DFT results

Task: estimate the LC-ωPBE-D3(BJ)/SMD//B3LYP-D4 result for aqueous-phase Ge–Si bond scission by HF + H3O⁺ in the SiGe model cluster Ge(OH)3-SiH3 (3 extra explicit H2O, [preassociated etchant] = 1 M, associative mechanism) (remark: this method missed its lab check; the change with temperature is unreliable; ωB97M-V's barriers for Ge and SiGe are far above those from measured etch rates).
Answer: log10(k_Eyring/s⁻¹) per bond at 80 °C with 1 mol/L pre-associated etchant -19.3

Q: What does RPBE give for NbC (niobium(IV) carbide) (Fm-3m, #225) (tensile loading in the [100] direction, uniaxial stress state) (remark: past the first instability in r2SCAN)?
A: The true stress at 7.5% elongation is 29.0 GPa, the true stress at 10% elongation is 33.3 GPa, the true stress at 12.5% elongation is 35.7 GPa, the true stress at 15% elongation is 36.5 GPa, the true stress at 17.5% elongation is 36.3 GPa and the true stress at 20% elongation is 35.4 GPa.